Simulation summary

Crystal  Space group  Theory  Result
Y2HfPt9  P4/mmm  r²SCAN  imaginary dielectric function ε2 (interband only) at 0.5 eV 16; imaginary dielectric function ε2 (interband only) at 0.75 eV 15; imaginary dielectric function ε2 (interband only) at 1 eV 13; imaginary dielectric function ε2 (interband only) at 1.25 eV 19; imaginary dielectric function ε2 (interband only) at 1.5 eV 15; imaginary dielectric function ε2 (interband only) at 2 eV 30
Mg3Pd2Pt2  C2/m  r²SCAN  plasma frequency ωp 5.55 eV; root mean square (RMS) electron velocity on the Fermi surface 7.11 ×10⁵ m/s; figure of merit ρ0λ 12.0 ×10⁻¹⁶ Ω m²; min. plasma freq. 5.47 eV; plasma frequency along the direction where it is highest 5.66 eV; best-axis ρλ 11.3 ×10⁻¹⁶ Ω m²